[hybrid DFT (HSE06)] LaMnNbO6 (space group P312): lowest zone-center optical phonon frequency (negative if imaginary) = 85.41 cm⁻¹